DFT results

With PET-OMat-S (machine-learned potential), we obtain for the neutral point defect Sn_C (next to 3 Si and 1 Sn) in GeSi2C2Sn (P3m1) (24-atom supercell, referenced to the pure elements) a formation energy of 0.63 eV. Calculations on the neutral point defect V_As (next to 1 Ga and 3 In) in GaIn2As2Sb (P3m1) (24-atom supercell, referenced to the pure elements) with PET-OMat-S (machine-learned potential) yield a formation energy of 2.17 eV. With PBE+D3(BJ), we obtain for the neutral point defect V_P (site 2 of 4) in GaIn3P4 (P1) (32-atom supercell, referenced to the pure elements) (remark: doubtful: it includes the strain energy of another functional's geometry) a formation energy of 2.28 eV. With MS2, we obtain for the neutral point defect V_C (site 1 of 6) in GeSi5C6 (P3m1) (48-atom supercell, referenced to the pure elements) (remark: doubtful: it includes the strain energy of another functional's geometry) a formation energy of 2.55 eV. With LDA, we obtain for the neutral point defect In_Sb in InAlSbBi (R3m) (28-atom supercell, referenced to the pure elements) (remark: doubtful: it includes the strain energy of another functional's geometry) a formation energy of 1.58 eV. Calculations on a neutral Rb vacancy in CsRb3H4 (Pm-3m) (32-atom cell, from the pure elements) with SevenNet-0 (machine-learned potential) yield a formation energy of 1.11 eV. Calculations on the neutral point defect V_Bi (site 1 of 3) in tsumoite (bismuth monotelluride) (36-atom supercell, Bi-rich conditions) with MACE-MPA-0+D3(BJ) (machine-learned potential) yield a formation energy of 1.24 eV. Calculations on the neutral point defect V_Ti in TiZrN2 (P-6m2) (36-atom supercell, referenced to the pure elements) with PBEsol yield a formation energy of 5.09 eV. With MACE-MPA-0 (machine-learned potential), we obtain for a neutral Al-on-Sb antisite (site 1 of 5) in AlSb (P1) (30-atom cell, Sb-rich) a formation energy of 0.31 eV. With PBE, we obtain for the neutral point defect V_Sn in vacancy-ordered double perovskite cesium hexabromostannate (Fm-3m) (36-atom supercell, referenced to the pure elements) (remark: doubtful: it includes the strain energy of another functional's geometry) a formation energy of 6.04 eV. Calculations on a neutral Ge vacancy (site 1 of 2) in GeSi2N4 (Pm) (28-atom cell, from the pure elements) with PBE+D3(BJ) (remark: doubtful: it includes the strain energy of another functional's geometry) yield a formation energy of 8.66 eV. With PBE, we obtain for the neutral point defect Hf_Si (site 2 of 2) in ZrHfSi2O8 (I-4) (24-atom supercell, referenced to the pure elements) a formation energy of -1.09 eV. With PBE+D3(BJ), we obtain for the neutral point defect V_Te (site 4 of 5) in Sb6SeTe8 (Cm) (30-atom supercell, referenced to the pure elements) a formation energy of 1.58 eV. With optB88-vdW, we obtain for the neutral point defect V_H in PbFCl-type barium hydride chloride (24-atom supercell, referenced to the pure elements) (remark: doubtful: it includes the strain energy of another functional's geometry) a formation energy of 1.93 eV. Calculations on a neutral Bi interstitial in Bi2O2Se (I4/mmm) (25-atom cell, from the pure elements) with PBEsol yield a formation energy of 5.68 eV. Calculations on the neutral point defect V_Ru in Ru3Ta (Pm-3m) (32-atom supercell, Ta-rich conditions) with PBEsol yield a formation energy of 2.35 eV. Calculations on the neutral point defect H_i in H2CdO2 (P-3m1) (biaxial ε∥ = +1%, (0001) plane in the ordered lattice's basis, cell size 45 atoms, μi at pure-element values) with MACE-MPA-0+D3(BJ) (machine-learned potential) yield a formation energy of -0.26 eV. Calculations on a neutral Ga-on-Al antisite (site 2 of 2) in Ga2AlAs3 (Pm) (24-atom cell, from the pure elements) with PET-OMAD-S+D3(BJ) (machine-learned potential) yield a formation energy of 0.17 eV. Calculations on the neutral point defect Al_Ga in AlGaO3 (R-3) (40-atom supercell, referenced to the pure elements) with r²SCAN yield a formation energy of -3.01 eV. Calculations on the neutral point defect S_Pt in a sheet of PtSSe (36-atom supercell, referenced to the pure elements) with PBE (remark: doubtful: it includes the strain energy of another functional's geometry) yield a formation energy of 1.84 eV. Calculations on a neutral H interstitial in TaCu (R-3m) (32-atom cell, Cu-rich) with SevenNet-l3i5 (machine-learned potential) yield a formation energy of -0.39 eV. With r2SCAN+rVV10, we obtain for the neutral point defect V_N (site 1 of 6) in Al2Ga3ScN6 (Cm) (36-atom supercell, referenced to the pure elements) (remark: doubtful: it includes the strain energy of another functional's geometry) a formation energy of 5.22 eV. With LDA, we obtain for the neutral point defect S_i in sphalerite (zinc sulfide) (32-atom supercell, Zn-rich conditions) (remark: doubtful: it includes the strain energy of another functional's geometry) a formation energy of 3.83 eV. With PBEsol, we obtain for the neutral point defect V_Si (site 5 of 5) in SnSi5 (P3m1) (24-atom supercell, Sn-rich conditions) (remark: doubtful) a formation energy of 2.89 eV. Calculations on a neutral Pt vacancy in orthorhombic PtSi (Pnma) (under -2% of biaxial strain in the (001) plane, 32-atom cell, Pt-rich) with PBE (remark: doubtful: it includes the strain energy of another functional's geometry) yield a formation energy of 1.00 eV. With SevenNet-l3i5 (machine-learned potential), we obtain for the neutral point defect Si_Pt in PtSi4 (P4/nbm) (40-atom supercell, Si-rich conditions) a formation energy of 2.13 eV. With AM05, we obtain for the neutral point defect V_Cu (next to 1 Br, 3 Cl and 1 Cu) in Cu2ClBr (P213) (32-atom supercell, referenced to the pure elements) a formation energy of -0.65 eV. Calculations on the neutral point defect W_i in Mo3WS8 (Pmm2) (24-atom supercell, referenced to the pure elements) with LDA (remark: doubtful: it includes the strain energy of another functional's geometry) yield a formation energy of 2.81 eV. With r²SCAN, we obtain for a neutral Sb vacancy in Ga2SbAs (P-4m2) (32-atom cell, from the pure elements) (remark: doubtful) a formation energy of 3.06 eV. Calculations on the neutral point defect V_Mg (site 1 of 2) in Mg2GeSiO6 (R3) (40-atom supercell, referenced to the pure elements) with MACE-MPA-0 (machine-learned potential) yield a formation energy of 7.24 eV. Calculations on the neutral point defect V_W (site 3 of 4) in W2SeTe3 (Pm) (24-atom supercell, referenced to the pure elements) with r2SCAN+D3(BJ) yield a formation energy of 2.00 eV. With PET-OMat-S (machine-learned potential), we obtain for the neutral point defect V_N (next to 3 Al and 3 Ga) in Al2GaN3 (P-3m1) (24-atom supercell, referenced to the pure elements) a formation energy of 3.37 eV.